Crystal & System & Method & Remark & Thermodynamic threshold energy at 0 K [eV] \\
\hline
gas-phase ion-pair formation e⁻ + Zr(OiPr) → Zr⁺ + OiPr⁻ + e⁻ & - & CCSD(T)//ωB97X-D3(BJ) & not checked against measurements; an atom's spin-orbit lowering may be too small & 9.86 \\
gas-phase dissociative ionization e⁻ + AsPhCl2 → AsPhCl + Cl⁺ + 2 e⁻ & - & B2GP-PLYP-D3(BJ)//ωB97X-D3(BJ) & not checked against measurements & 16.09 \\
gas-phase EI fragmentation pathway Si(CF₃)Cl + e⁻ → [SiCl]⁺ + CF₃ + 2e⁻ & - & CCSD(T)//ωB97X-D3(BJ) & not checked against measurements & 10.24 \\
the gas-phase dissociative electron attachment e⁻ + CF3SH → CF3S + H⁻ & parent molecule: trifluoromethanethiol & r2SCAN-D4//ωB97X-D3(BJ) & not checked against measurements & 3.07 \\
the gas-phase dissociative electron attachment e⁻ + Ir(C2H4)(CO) → Ir(C2H4)⁻ + CO & - & CCSD(T)//ωB97X-D3(BJ) & not checked against measurements; a ground state's spin is unsure & 1.37 \\
gas-phase ion-pair formation e⁻ + TMDSO → CH3SiHOSiH(CH3)2⁺ (rearranged) + CH3⁻ + e⁻ & parent molecule: 1,1,3,3-tetramethyldisiloxane & r2SCAN-D4//ωB97X-D3(BJ) & not checked against measurements & 9.98 \\
the gas-phase ion-pair formation e⁻ + PdBr → Pd⁺ + Br⁻ + e⁻ & - & CCSD(T)//ωB97X-D3(BJ) & not checked against measurements; includes a large, rough spin-orbit shift & 7.38 \\
electron-induced heterolytic cleavage CH₃ → CH₂⁺ + H⁻ in the gas phase & - & PBE0-D3(BJ)//ωB97X-D3(BJ) & not checked against measurements & 14.52 \\
gas-phase dissociative electron attachment e⁻ + Ru(dmbd) → Ru⁻ + dmbd & dmbd: 2,3-dimethylbutadiene & PBE0-D3(BJ)//ωB97X-D3(BJ) & not checked against measurements; an atom's spin-orbit lowering may be too small & 1.57 \\
the gas-phase dissociative electron attachment e⁻ + CH2FCl → CH2Cl⁻ + F & - & CCSD(T)//ωB97X-D3(BJ) & not checked against measurements & 4.00 \\
the gas-phase ion-pair formation e⁻ + InMeCl → InMe⁺ + Cl⁻ + e⁻ & - & CCSD(T)//ωB97X-D3(BJ) & not checked against measurements & 6.57 \\
loss of Cl⁻ from GaCl(AsH₃) on gas-phase electron attachment to leave neutral Ga(AsH₃) & - & CCSD(T)//ωB97X-D3(BJ) & not checked against measurements & 1.17 \\
gas-phase dissociative ionization e⁻ + MoO(OMe)2 → MoO(OMe)⁺ + OCH3 + 2 e⁻ & - & r2SCAN-D4//ωB97X-D3(BJ) & not checked against measurements; a ground state's spin is unsure & 11.36 \\
gas-phase dissociative electron attachment e⁻ + MeOH → CH3 + OH⁻ & parent molecule: methanol & CCSD(T)//ωB97X-D3(BJ) & not checked against measurements & 2.08 \\
loss of F⁻ from SiF₃(NH₂) on gas-phase electron attachment to leave neutral SiF₂(NH₂) & - & B2GP-PLYP-D3(BJ)//ωB97X-D3(BJ) & not checked against measurements & 3.61 \\
the gas-phase dissociative electron attachment e⁻ + ReO2Cl2 → ReOCl2 + O⁻ & - & PBE0-D3(BJ)//ωB97X-D3(BJ) & not checked against measurements & 4.27 \\
gas-phase dissociative ionization e⁻ + AsH2(NEt2) → AsH2 + NEt2⁺ (rearranged) + 2 e⁻ & - & r2SCAN-D4//ωB97X-D3(BJ) & not checked against measurements & 7.21 \\
gas-phase ion-pair formation e⁻ + SiH3Et → SiH2Et⁺ + H⁻ + e⁻ & - & PBE0-D3(BJ)//ωB97X-D3(BJ) & not checked against measurements & 10.25 \\
gas-phase EI fragmentation GeF₂(NH₂)₂ + e⁻ → [GeF(NH₂)₂]⁺ + F + 2e⁻ & - & B2GP-PLYP-D3(BJ)//ωB97X-D3(BJ) & not checked against measurements & 12.63 \\
gas-phase EI fragmentation AlH(SiH₃) + e⁻ → [Al(SiH₃)]⁺ + H + 2e⁻ & - & r2SCAN-D4//ωB97X-D3(BJ) & not checked against measurements & 9.65 \\
the gas-phase dissociative ionization e⁻ + Ru(dmbd)(CO)3 → Ru(dmbd)(CO)2⁺ + CO + 2 e⁻ & dmbd: 2,3-dimethylbutadiene & ωB97M-V//ωB97X-D3(BJ) & not checked against measurements; far from the other functionals & 8.37 \\
the gas-phase dissociative electron attachment e⁻ + Ti(NEt2) → Ti + NEt2⁻ & - & r2SCAN-D4//ωB97X-D3(BJ) & not checked against measurements; a ground state's spin is unsure & 2.88 \\
the gas-phase dissociative ionization e⁻ + MoOS → MoO + S⁺ + 2 e⁻ & - & CCSD(T)//ωB97X-D3(BJ) & not checked against measurements; some of this molecule's thresholds have a large triples correction & 15.06 \\
the gas-phase dissociative electron attachment e⁻ + YCl2 → YCl + Cl⁻ & - & ωB97M-V//ωB97X-D3(BJ) & not checked against measurements & 1.28 \\